DFT results

Calculations on Er on Si's site in GeSi3 (P-4m2) (an ordered alloy, on the 2g site with 2 Si + 2 Ge neighbours at a mean 2.38 Å) with DFT (r2SCAN) yield a distance from the Er atom to its nearest neighbour, Ge (charge +1) of 2.65 Å, a displacement of the Er atom from the lattice site (charge +1) of 0.90 Å, a distance from the Er atom to its nearest neighbour, Si (charge 0) of 2.63 Å, a displacement of the Er atom from the lattice site (charge 0) of 1.46 Å, a distance from the Er atom to its nearest neighbour, Si (charge -1) of 2.78 Å and a displacement of the Er atom from the lattice site (charge -1) of 0.89 Å.